Calculated properties

formula & space group & system & theory & defect formation energy (DFE) with E_F at the center of the band gap, under defect-favoring growth conditions [eV] \\
\hline
Ca5Bi2Mg2TeI6 & P3m1 & interstitial H & the study of a defect (r²SCAN+rVV10, against HSE06's band edges) & 1.45 \\
monoclinic CdCu2GeSe3S & Cm, monoclinic & Ni_Cu & the study of a defect (r²SCAN, against HSE06's band edges) & 0.74 \\
chalcopyrite-type CuPN2 & - & Li_Cu & the study of a defect (r²SCAN+rVV10, against HSE06's band edges, with one trapped carrier's self-interaction removed) & 0.28 \\
chalcopyrite ZnGeN2 & - & Te_N & the study of a defect (r²SCAN, against HSE06's band edges) & 4.95 \\
rhombohedral GeAs2Te4 & R-3m, rhombohedral & H_i & the study of a defect (r²SCAN+rVV10, against HSE06's band edges) & 1.64 \\
trigonal ZnGeTe2 & P3m1, trigonal & H_i & the study of a defect (r²SCAN+rVV10, against HSE06's band edges) & 1.70 \\
orthorhombic MgLaCsTe2S & Cmc21, orthorhombic & Li_Mg & the study of a defect (r²SCAN, against HSE06's band edges, with one trapped carrier's self-interaction removed) & -0.26 \\
rhombohedral ordered SrTe0.5S0.5 & R-3m, rhombohedral & Rb_Sr & the study of a defect (r²SCAN, against HSE06's band edges, with one trapped carrier's self-interaction removed) & 0.31 \\
tetragonal Be3MgTe4 & P-4m2, tetragonal & H_i & the study of a defect (r²SCAN+rVV10, against HSE06's band edges) & 1.46 \\
orthorhombic Be4CdTe5 & Pmn21, orthorhombic & H_i & the study of a defect (r²SCAN+rVV10, against HSE06's band edges) & 1.42 \\
orthorhombic CdI2 & Ibam, orthorhombic & Na_Cd & the study of a defect (r²SCAN+rVV10, against HSE06's band edges) & 1.02 \\
BiSc(BO3)2 & R-3 & Be on B's site & the study of a defect (r²SCAN, against HSE06's band edges, with one trapped carrier's self-interaction removed) & 0.00 \\